{"formula": "tantalum vanadium silicide (TaV2Si6)", "sg": "C222", "xc": "PBEsol", "mean atomic volume [A^3/atom]": 13.2}
{"formula": "CsMg3ZnBiAs2", "sg": "Pmm2", "xc": "PET-OMat-S (machine-learned potential)", "mean atomic volume [A^3/atom]": 29.2}